DFT results

According to PBEsol, BiNaSTe in R3m has an average volume per atom of 27.6 Å3/atom.

At the PBEsol level, GaSb in R-3m (+1% uniaxial strain along [0001]) shows an average volume per atom of 28.9 Å3/atom.

At the HSE06 level, Nb3B4 in Immm shows a lowest q = 0 optical phonon frequency ν_opt (minus sign if imaginary) of 202.2 cm⁻¹.

At the GFN1-xTB (tight binding) level, zinc-blende Si0.5Ge0.5 (-0.5% uniaxial strain along [110]) shows a strain energy of 0.122 meV per atom and a uniaxial tensile stress (negative in compression) of -0.541 GPa.

According to optB88-vdW, AlInZnZr in Pmmm has an electronic density of states near the Fermi level (within about 0.2 eV) of 0.274 states/eV per atom and a ⟨v_F⟩ of 7.724 10⁵ m/s.

According to PET-OMat-S (machine-learned potential), Ti4Ag in I4/mmm has a G_VRH of 40.90 GPa, a VRH-averaged elastic modulus E of 107.7 GPa, an elastic stiffness c11 of 163.9 GPa, an elastic stiffness c12 of 41.29 GPa, an elastic stiffness c13 of 84.65 GPa and an elastic stiffness c33 of 132.4 GPa.

At the rVV10 level, Bi3GaSeTe5 in Pm shows an enthalpy of formation of -0.23 eV/atom.

At the PBEsol level, SnPb4S3Se2 in Imm2 shows a lowest q = 0 optical phonon frequency ν_opt (minus sign if imaginary) of -82.80 cm⁻¹.

At the mBEEF level, HfSiO4 in F-43m shows a calculated lowest direct band-gap energy E_dir of 5.123 eV.

According to HSE06, Y2Fe4SnSi3 in Amm2 has an enthalpy of formation of -0.48 eV/atom.

According to PBEsol, GaSc6YN8 in Cmmm (remark: without LO-TO splitting) has an ω_max(Γ) of 634 cm⁻¹.

According to HSE06, Au5Lu in F-43m has a calculated bandgap energy of 0.00 eV.